r²SCAN run on W in Im-3m, no spin finished: density = 19.19 g/cm3, energy of cohesion = 7.97 eV/atom, DOS at the Fermi level = 0.375 per eV per atom [lab value: W (Im-3m): cohesive energy 203 kcal/mol (heat of sublimation); W (cubic, Im-3m): density 19.3 g/cm³]